First-principles data

| Crystal | Space group | System | Functional | Remark | Result |
|---|---|---|---|---|---|
| Ca₆SiGeN₂ | Fm3̄m | - | PET-OMat-S (machine-learned potential) | - | volume per atom 22 Å^3/atom |
| Sn₂SSe₃ | Pm | nanosheet, 2L | PBE+D3(BJ) | doubtful | ionization potential 6.1 eV |
| Ga₄InAs₃Sb₂ | Cm | (010) facet, t_film = 4.2 Å | DFT-PBEsol | - | specific surface energy 0.5 J m⁻² |
| HgCdSTe | P3m1 | (11-20) surface, 8.7 Å film | DFT-HSE06 | - | electron affinity 4.1 eV |